compound & symmetry & system & functional & remark & E$_{surf}$ [J/m²] & expt. \\
\hline
cobalt germanide Co$_{3}$Ge$_{2}$ & No. 187 & (11$\bar{2}$0) facet, t$_{film}$ = 5.8 Å & DFT-PBEsol & - & 1.73 & - \\
vanadium tantalum carbide VTaC$_{2}$ & No. 166 & (10$\bar{1}$0) facet, t$_{film}$ = 3.6 Å & DFT-r2SCAN & - & 2.86 & - \\
(100)-oriented MoGeSi surface & No. 107 & t$_{film}$ = 6.6 Å & PET-MAD-S 1.6 (machine-learned potential) & - & 2.36 & - \\
(100)-oriented polar orthorhombic ZrO$_{2}$ surface & - & t$_{film}$ = 7.9 Å & DFT-PBE & doubtful: it includes the strain energy of another functional's geometry & 1.18 & ZrO2 (amorphous): mean surface energy 0.7 J/m² (surface enthalpy, derived from calorimetric data) \\
Ag-Ni-Al compound AgNiAl & No. 107 & (110) facet, t$_{film}$ = 4.2 Å & optB88-vdW & doubtful: it includes the strain energy of another functional's geometry & 1.40 & - \\
Pd-Cd compound PdCd$_{3}$ & No. 221 & (111) facet, t$_{film}$ = 7.2 Å & vdW-DF-cx & doubtful: it includes the strain energy of another functional's geometry & 0.99 & - \\
Ni-Cu compound Ni$_{2}$Cu$_{3}$ & No. 12 & (100) facet, t$_{film}$ = 10.8 Å & DFT (LDA) & doubtful: it includes the strain energy of another functional's geometry & 2.58 & - \\
(11$\bar{2}$0)-oriented In$_{2}$PAs surface & No. 160 & t$_{film}$ = 10.6 Å & PBEsol+D3 & doubtful: it includes the strain energy of another functional's geometry & 0.76 & - \\
(100)-oriented D022 NbNi$_{3}$ surface & - & t$_{film}$ = 5.4 Å & DFT-PBEsol & - & 2.93 & - \\
(110)-oriented B2 ScAg surface & - & t$_{film}$ = 14.4 Å & DFT-PBE & doubtful: it includes the strain energy of another functional's geometry & 1.12 & - \\
Zn5S3Te2 & C2 & (100) surface, 13.4 Å film & DFT-PBE & doubtful: it includes the strain energy of another functional's geometry & 0.72 & - \\
lead cadmium sulfide PbCd$_{4}$S$_{5}$ & No. 12 & (010) facet, t$_{film}$ = 7.8 Å & MACE-MPA-0 (machine-learned potential) & - & 0.34 & - \\
(001)-oriented rock-salt MgO surface & - & t$_{film}$ = 8.5 Å & PET-OMAD-S (machine-learned potential) & - & 0.98 & surface energy 1.15 J/m² (rock-salt, (001) face) \\
gallium indium arsenide Ga$_{2}$In$_{3}$As$_{5}$ & No. 160 & (11$\bar{2}$0) facet, t$_{film}$ = 6.3 Å & DFT-r2SCAN & - & 0.61 & - \\
calcium cadmium arsenide CaCd$_{2}$As$_{2}$ & No. 164 & (11$\bar{2}$0) facet, t$_{film}$ = 8.7 Å & DFT-PBE & doubtful: it includes the strain energy of another functional's geometry & 0.59 & - \\
aluminum gallium nitride Al$_{5}$GaN$_{6}$ & No. 157 & (10$\bar{1}$0) facet, t$_{film}$ = 9.4 Å & SevenNet-l3i5+D3(BJ) (machine-learned potential) & - & 2.69 & - \\